Calculated properties

reaction Ru(EtCp)* + O* → Ru(cyclo[C(CHCH3)CHCHCHCH])* + OH* on Ru(10-11)
functional: harmonic transition-state theory on r2SCAN+rVV10//rev-vdW-DF2
remark: the same calculation in rev-vdW-DF2 missed its lab check on barriers; an adsorbate's ring lies on the surface, and has nearly left its metal; the barrier may be too low, as DFT didn't follow the whole path
log10 of the reverse rate coefficient in s⁻¹ per surface site at 300 °C, for unit coverages of the reacting species: 0.4

Ta(NtBu)(NEt2)3 adsorbed on 4H-SiC(0001), with one H on each top Si atom, molecularly adsorbed at 0.64 per nm²
functional: RPBE-D3//r2SCAN+rVV10
remark: not checked against measurements
electronic adsorption energy ΔE_ads, exothermic negative: -0.82 eV

the reaction AlHCl2* → AlCl2* + H* on Al-terminated NiAl(100)
functional: harmonic transition-state theory on RPBE//rev-vdW-DF2
log10 of the forward rate constant in s⁻¹ at 200 °C: 10.6
log10 of the forward rate constant in s⁻¹ at 300 °C: 11.0
log10 of the forward rate constant in s⁻¹ at 400 °C: 11.3
log10 of the reverse rate coefficient in s⁻¹ per surface site at 300 °C, for unit coverages of the reacting species: 8.9
log10 of the reaction probability per incident gas molecule at 300 °C: 0.0

Ge(100)-(2×1) fully covered by SH–Ge–Ge–H dimers, all oriented the same way within the row, etch step (*Ge)2(*GeH)Ge(SH) + HBr(g) → (*Ge)2(*GeH)GeBr + H2S(g) (HBr replacing SH), the Ge whose 2.27 Å bond is severed, initially bonded to S (2.27 Å) and Ge (2.45, 2.46, 2.51 Å), simulation cell of 1.28 nm²
functional: r2SCAN+rVV10
transition-state shift in the cell's outward dipole moment, referenced to the surface before the step: 0.07 e Å
Hirshfeld charge on the reacting Ge atom at the transition state: 0.10 e
Hirshfeld charge on the reacting S atom at the transition state: 0.08 e
Hirshfeld charge on the reacting Br atom at the transition state: -0.23 e
Hirshfeld charge on the reacting H atom at the transition state: 0.06 e
change in outward dipole moment per cell after the reaction step and removal of any gaseous product, relative to the surface before the step: -0.04 e Å

amorphous Ga2O3, Ga atom (bonded to 5 O; to 4 O without the defect; 3.64 Å from the defect) at an O vacancy (charge 0; the missing O was bonded to 3 Ga; nearest metals Ga at 1.4 Å, Ga at 1.7 Å, Ga at 2.3 Å, Ga at 3.3 Å and Ga at 3.4 Å)
functional: HSE06 on r2SCAN geometries
remark: such values missed their lab check; a learned potential made the glass; includes a lasting rearrangement of the glass
quadrupole interaction constant C_Q of the ⁷¹Ga nucleus: -24.7 MHz

gaseous IrH(EtCp)Br
functional: ωB97X-D3(BJ)
total dipole moment: 5.93 D

clean amorphous InGaZnO4 surface, band of the Al-C stretch of CH3 bonded to Al (one mode per cell) at the reacting site before the step AlMe2* → AlMe* + Me* (earlier: AlMe3 monomer dissociates at its bond to Me), cell area 1.2 nm²
functional: r2SCAN+rVV10
remark: not checked against measurements; one small patch, and a learned potential made the glass
IR intensity per cell with the field normal to the surface: 3.8 km/mol

amorphous In-Ga oxide (In:Ga = 1:1), Ga atom (bonded to 5 O; to 4 O without the defect; 3.53 Å from the defect) at an O vacancy (charge +2; the missing O was bonded to 1 In and 2 Ga; nearest metals In at 2.4 Å, Ga at 2.9 Å, In at 3.3 Å, Ga at 3.4 Å and Ga at 3.5 Å)
functional: r²SCAN
remark: such values missed their lab check; a learned potential made the glass; includes a lasting rearrangement of the glass
quadrupole interaction constant C_Q of the ⁷¹Ga nucleus: -17.9 MHz
electric field gradient asymmetry parameter: 0.71

reaction of gaseous ZrCl4 with 4 SiH4(g) to give solid ZrSi2, 2 SiCl2(g) and 8 H2(g)
functional: rev-vdW-DF2
remark: this method missed its lab check, putting depositions too far uphill
ΔE_rxn (electronic): 2.67 eV
free energy of reaction, ΔGr, at 200 °C and a partial pressure of 1 bar for each gas: -0.36 eV
free energy of reaction, ΔGr, at 300 °C and a partial pressure of 1 bar for each gas: -0.92 eV
free energy of reaction, ΔGr, at 400 °C and a partial pressure of 1 bar for each gas: -1.50 eV

W-on-Hf substitution near the interface between an amorphous HfO2 overlayer and a WSe2 monolayer, 1.8 Å from interface 1 in a-HfO2, coordinated by 5 O
functional: HSE06+D3(BJ)
remark: one site in one model; includes a wider rearrangement of the stack; this method missed its lab check
thermodynamic charge-state transition energy (+1/0) measured from the valence band top of amorphous HfO2: 3.77 eV
EC − Et (+1/0, a-HfO2): 1.79 eV

the reaction SiF3CH3* → SiF2CH3* + F* on Pt(111)
functional: harmonic transition-state theory on RPBE//rev-vdW-DF2
log10 of the reverse rate coefficient in s⁻¹ per surface site at 300 °C, for unit coverages of the reacting species: 10.4
log10 of the reaction probability per incident gas molecule at 300 °C: -19.6

thermal AB-cycle ALD of RuAl (A = RuO4, B = AlH(CH3)2) on Al/Ru-terminated RuAl(110), doses: 10 Pa for 2 s then 100 Pa for 10 s, with 5 s purges
functional: a mean-field microkinetic model on r2SCAN+rVV10//rev-vdW-DF2 (worse than guessing on published processes)
remark: this model missed its lab check; saturation is unsure, as dense layers rebuild the surface; the slab's lower magnetic state isn't used; no growth of RuAl, with solid Al2O3 favoured; that may be false, as this functional puts deposition too far uphill
net growth per cycle (GPC) of Al at 100 °C: 0.00 atoms/nm²
net growth per cycle (GPC) of Ru at 100 °C: 0.00 atoms/nm²

gaseous BOBr, name: bromooxoboron
functional: binary-encounter-Bethe (BEB) theory on G0W0 levels//ωB97X-D3(BJ)
remark: not checked against measurements
peak position of the electron-impact ionization cross section: 78 eV

hexagonal GaN, Pd_Ga center, charge 0, spin 3/2, about C3v symmetry, nucleus: Ga with 4 N at 1.93 to 1.95 Å, 3.2 Å from the atom with the most spin, mean of 3 alike
functional: PBEsol on HSE06 geometries
remark: the sign means little, as η is near 1
e²qQ/h for ⁶⁹Ga: 4.53 MHz

amorphous In-Ga-Zn oxide (In:Ga:Zn = 4:1:1), In atom (with a share of the trapped electrons; neighbours O at 2.05, 2.12 and 2.18 Å; nearest metal In at 2.81 Å; 3.8 Å from the defect) at interstitial H (charge -1; as a hydroxyl; nearest metals In at 2.6 Å, In at 2.6 Å, In at 2.7 Å, Ga at 3.1 Å and In at 3.1 Å)
functional: HSE06 on r2SCAN geometries
remark: such values missed their lab check, which had only other elements; a learned potential made the glass; metals trap two of the electrons, and in HSE06 such forms are almost never as stable as charge +1; includes a lasting rearrangement of the glass
¹¹⁵In NQCC (C_Q): -291 MHz
electric field gradient asymmetry parameter: 0.66

hafnon (HfSiO4), Zn_Hf center, M_tot = 0 μ_B at q = 0, M_tot = 1 μ_B at q = -1, metastable state at q = -1
functional: HSE06
remark: a lower electronic state was found; one charge is never the lowest (negative U); such energies were too low in their lab check
vertical photoluminescence energy for electron capture at charge 0: 1.04 eV
E_abs for hole photoemission to the valence band from q = 0 (vertical): 6.21 eV

MgO (Fm-3m, #225), (Ti_Mg + v_O) complex, energetically preferred configuration in each charge state
functional: HSE06
remark: not checked against measurements
(1−/0) defect level above the top of the valence band: 6.28 eV
linear pressure coefficient of ε(0/-1) − E_VBM: 24 meV/GPa
rate of change with pressure of EC − ET for the (0/-1) level: 40 meV/GPa

BN (F-43m), Mn on B's site, charge 0, spin 2, about D2d symmetry, nucleus: Mn with 4 N at 1.81 to 1.82 Å, part of the defect and with the most spin
functional: DD-PBE0 on HSE06 geometries
remark: the ground state is unsure
∫(ρ↑ − ρ↓) dV over the atom's Voronoi cell: 3.493 electrons

amorphous Ga-Zn oxide (Ga:Zn = 1:2), Zn atom (bonded to 4 O; 3.32 Å from the defect) at an O vacancy holding one H (charge -1; as H on metal; the missing O was bonded to 1 Ga and 3 Zn; nearest metals Zn at 1.3 Å, Ga at 1.7 Å, Zn at 2.0 Å, Zn at 2.1 Å and Zn at 3.2 Å)
functional: r²SCAN
remark: such values missed their lab check; a learned potential made the glass; it may ionize in a larger cell; metals trap two of the electrons, and in HSE06 such forms are almost never as stable as charge +1
C_Q (e²qQ/h) of ⁶⁷Zn: 31.7 MHz
electric field gradient asymmetry parameter: 0.30

rhombohedral Bi2Se3 (R-3m), Ta on Bi's site
functional: DD-RSH-CAM
remark: a further charge may be stable; this method missed its lab check
highest stable charge state: 2 e
lowest stable charge state: 0.00 e

amorphous ternary oxide containing indium and gallium in a mole ratio of 2 to 1, Ga atom (neighbours O at 1.83, 1.89 and 1.90 Å; H at 1.53 Å; nearest metal Ga at 2.88 Å; 1.53 Å from the defect) at interstitial H (charge -1; as H on metal; nearest metals Ga at 1.5 Å, In at 2.5 Å, Ga at 2.6 Å, Ga at 3.1 Å and In at 3.4 Å)
functional: HSE06 on r2SCAN geometries
remark: such values missed their lab check; a learned potential made the glass; usually not the lowest form at this charge; includes a lasting rearrangement of the glass
quadrupole interaction constant C_Q of the ⁷¹Ga nucleus: -29.8 MHz
electric field gradient asymmetry parameter: 0.27

alpha-quartz GeO2 (P3121), Nb on Ge's site
functional: r2SCAN with HSE06 band edges
remark: this method missed its lab check
highest stable charge state: 1 e
lowest stable charge state: -1 e

surface reaction SiFN(CH3)2* → N(CH3)2* + SiF* on C54 TiSi2(131) (Si/Ti termination, a < b < c setting)
functional: rev-vdW-DF2
remark: this method missed its lab check
activation barrier relative to the adsorbed reactant: 0.39 eV

GaAs (F-43m, #216), Ga-site Be at the Ga-core Frank partial dislocation of vacancy character, b = 1/3⟨111⟩, line direction ⟨110⟩, stacking fault on (111), lowest-energy core structure found, one defect per 16.0 Å of dislocation line
functional: r²SCAN
remark: this method missed its lab check in Si; includes the potential of a charged line, which depends on the cell
dislocation binding energy for a Fermi level 0.09 eV above the valence band maximum, positive if attractive: 0.39 eV
dislocation binding energy for a Fermi level 0.85 eV above the valence band maximum, positive if attractive: 0.13 eV

bare wurtzite ZnO(10-10) surface, O atom (bonded to Mo, and to Zn of the surface) of intact adsorbed MoO2Cl2, surface concentration Γ = 0.75 nm⁻²
functional: PBEsol ΔSCF on r2SCAN+rVV10 geometries
remark: not checked against measurements; partly dissociated, with a bond stretched by over 18%; at best metastable, as a reacted form is lower; less sure, as electrons probably drifted into a level that the hole pulls down
O 1s binding energy shift relative to O bonded to Mo in gas-phase MoO2Cl2: -2.05 eV

initially bare W(110), then modified (added H: 3.5 per nm²), recoil ejection of W from the surface, kick along the outward normal to the W atom, which has 10 W-W and 1 W-H bonds to the surface and lies 1.06 Å below the highest atom, 0.85 nm² cell at 0 K, one trajectory after a recoil of 11.21 eV
functional: r2SCAN molecular dynamics
kinetic energy of W along the surface normal at t = 16.19 fs: 9.96 eV
kinetic energy of W along the surface normal at t = 31.59 fs: 8.45 eV
kinetic energy of W along the surface normal at t = 49.19 fs: 6.69 eV
kinetic energy of W along the surface normal at t = 68.99 fs: 4.83 eV
kinetic energy of W along the surface normal at t = 94.83 fs: 3.21 eV
kinetic energy of W along the surface normal at t = 124.83 fs: 2.06 eV

H/Si(111) (initially one H atop each surface Si) with 3.5 × 10¹⁴ cm⁻² of added HF, recoil ejection of H from the surface, hydrogen at the very top of the slab, attached through 1 H–Si bond, recoiling perpendicularly outward, 0 K, 1.15 nm² cell
functional: PBEsol on r2SCAN geometries
remark: the same calculation in r2SCAN missed its lab check on differences between elements' cohesive energies
unrelaxed binding energy of H (cost of removal as a neutral atom, all atoms fixed): 3.86 eV

α-cristobalite SiO2(101) surface with 4.9 single silanol groups per nm², band of the O-H stretch of weakly hydrogen-bonded OH bonded to Si (one mode per cell) at the reacting site after the step O-H* + SiMe3(NC4H8) → O-SiMe2(NC4H8)* + CH4, cell area 1.6 nm²
functional: r2SCAN+rVV10
remark: not checked against measurements; the product may have lower forms
IR intensity per cell with the field normal to the surface: 6.3 km/mol

monoclinic HfO2, (v_Hf + v_O) complex, O site with 3 Hf ligands, mean bond length 2.08 Å, net spin moment 1 μB when the charge is -1 and 0 μB when it is -2
functional: r2SCAN + one-dimensional multiphonon theory with HSE06 coupling
remark: one charge is never the lowest (negative U); the host also self-traps holes; from an extrapolated curve; near or past the s-wave limit, so it only shows fast capture; such values missed their lab check badly, and real capture can be far faster
hole-capture cross section of the -2 charge state at 300 K, direct multiphonon process: 1.3e-13 cm²

amorphous InGaZnO_x (In/Ga/Zn molar ratio 5/1/6), In atom (bonded to 5 O; to 6 O without the defect; 2.90 Å from the defect) at interstitial H (charge -1; as a hydroxyl; nearest metals Zn at 2.3 Å, Zn at 2.6 Å, In at 2.7 Å, In at 2.9 Å and In at 2.9 Å)
functional: LAK on r2SCAN geometries
remark: such values missed their lab check, which had only other elements; a learned potential made the glass; it may ionize in a larger cell; metals trap two of the electrons, and in HSE06 such forms are almost never as stable as charge +1; includes a lasting rearrangement of the glass
¹¹⁵In NQCC (C_Q): -161 MHz

molybdenum (110) (clean starting surface, added nitrogen coverage 1.2 nm⁻²), recoil ejection of N from the surface, N recoil perpendicular to and away from the surface, outermost site, 4 N–Mo surface bonds, cell area 0.84 nm², 0 K
functional: PBEsol on r2SCAN geometries
remark: the same calculation in r2SCAN missed its lab check on differences between elements' cohesive energies
unrelaxed binding energy of N (cost of removal as a neutral atom, all atoms fixed): 7.35 eV

Nb (Im-3m), free-standing 0.45 nm diameter [110] nanowire, 4 atoms per repeat, 300 K, current along the wire
functional: r²SCAN
remark: not checked against measurements; magnetic here, unlike the bulk, perhaps spuriously; another spin state competes
G_ball: 1.97 G₀
Sharvin conductance per unit cross section GSh/A: 0.980 ×10¹⁵ S/m²
ratio of ballistic conductance per cross-sectional area to that of the bulk: 0.531
conductivity ratio σ/σ_bulk assuming equal, constant relaxation times: 0.499